DFT results

- Hf2Ge (I4/mcm): DFT-PBEsol electronic density of states near the Fermi level (within about 0.2 eV) 0.389 states/eV per atom
- hexagonal Ru5Ni (P-6m2), uniaxially strained by +2.4% along [1-100]: r2SCAN+rVV10 electronic density of states near the Fermi level (within about 0.2 eV) 0.910 states/eV per atom, elastic strain energy 10.30 meV/atom, σ (uniaxial, tension positive) 10.51 GPa
- tetragonal V4N3 (I4/mmm), using the Nb4N3 cell parameters: r2SCAN+D3(BJ)-ATM+SOC electronic density of states near the Fermi level (within about 0.2 eV) 0.934 states/eV per atom
- ZrHfRu2 (Fm-3m), on the lattice of ZrNbRu2: DFT-PBEsol electronic density of states near the Fermi level (within about 0.2 eV) 0.227 states/eV per atom, Fermi velocity averaged over the Fermi surface 5.050 10⁵ m/s, unscreened plasma energy averaged over polarisation directions 4.689 eV, product of resistivity and electron mean free path, averaged over directions 17.78 10⁻¹⁶ Ω m²
- trigonal TaCrSiC3 (P3m1): DFT-PBEsol electronic density of states near the Fermi level (within about 0.2 eV) 0.310 states/eV per atom, spin polarization P close to the Fermi level 39.73 %, arithmetic mean of the Voigt and Reuss shear moduli 74.98 GPa, aggregate Young's modulus Y (VRH) 201.0 GPa, single-crystal elastic constant C11 386.1 GPa, single-crystal elastic constant C12 148.7 GPa
- orthorhombic Nb5Cr (Cmmm), (010) biaxial strain, ε = -1.2%: DFT-HSE06 electronic density of states near the Fermi level (within about 0.2 eV) 0.967 states/eV per atom, elastic strain energy 2.286 meV/atom, average in-plane stress (tensile positive) -1.956 GPa
- Mg2AlSn (I4/mmm): r2SCAN+D3(BJ) electronic density of states near the Fermi level (within about 0.2 eV) 0.345 states/eV per atom, Fermi velocity averaged over the Fermi surface 12.84 10⁵ m/s
- tetragonal CaAl3Zn (I4mm): BEEF-vdW electronic density of states near the Fermi level (within about 0.2 eV) 0.201 states/eV per atom
- hexagonal AuZn2Al6 (P-62m): DFT-PBEsol electronic density of states near the Fermi level (within about 0.2 eV) 0.276 states/eV per atom
- Ti3CuN (P63/mmc): DFT-HSE06 electronic density of states near the Fermi level (within about 0.2 eV) 0.455 states/eV per atom
- monoclinic Ba2CaNbO6 (C2/m), uniaxially strained by -4.5% along [100]: MS-PBEl electronic density of states near the Fermi level (within about 0.2 eV) 0.917 states/eV per atom
- trigonal TaWSi2C4 (P3m1): DFT-r2SCAN electronic density of states near the Fermi level (within about 0.2 eV) 0.359 states/eV per atom
- tetragonal Sc2Ti2BiSb (I4mm): TM electronic density of states near the Fermi level (within about 0.2 eV) 1.097 states/eV per atom
- tetragonal TiNi5P (P4/mmm): LDA (VWN) electronic density of states near the Fermi level (within about 0.2 eV) 0.523 states/eV per atom
- A15 V3Au (Pm-3n), +1.6% biaxial strain in the (110) plane: BLYP electronic density of states near the Fermi level (within about 0.2 eV) 1.883 states/eV per atom, elastic strain energy 4.895 meV/atom, average in-plane stress (tensile positive) 3.286 GPa
- Y2ZnAl3 (P3m1): HSEsol+SOC electronic density of states near the Fermi level (within about 0.2 eV) 0.372 states/eV per atom
- hexagonal TiLi2 (P6/mmm), using the TiAg2 cell parameters: rSCAN electronic density of states near the Fermi level (within about 0.2 eV) 0.801 states/eV per atom, Fermi velocity averaged over the Fermi surface 2.944 10⁵ m/s
- tetragonal SrRu2GeAs (I4mm), (001)-plane biaxial strain: +3%, cell clamped out of plane: v2-sregTM electronic density of states near the Fermi level (within about 0.2 eV) 0.493 states/eV per atom
- orthorhombic Ti2Cr (Cmcm): DFT-PBEsol electronic density of states near the Fermi level (within about 0.2 eV) 1.403 states/eV per atom
- tetragonal Au3Cu (I4/mmm), (100) biaxial strain, ε = -2.4%: DFT (LDA) electronic density of states near the Fermi level (within about 0.2 eV) 0.295 states/eV per atom, Fermi velocity averaged over the Fermi surface 10.78 10⁵ m/s
- Hf2AgNi3Al2 (P-4m2): optB86b-vdW electronic density of states near the Fermi level (within about 0.2 eV) 0.636 states/eV per atom
- A15 Mo3Sn, (001) biaxial strain, ε = -2%: HISS electronic density of states near the Fermi level (within about 0.2 eV) 0.448 states/eV per atom, elastic strain energy 23.15 meV/atom, average in-plane stress (tensile positive) -11.83 GPa
- rhombohedral Mg3Cu3Ge (R-3m): DFT-PBEsol electronic density of states near the Fermi level (within about 0.2 eV) 0.332 states/eV per atom
- Sc3C2 (P-3m1), at 5 GPa: WC electronic density of states near the Fermi level (within about 0.2 eV) 0.601 states/eV per atom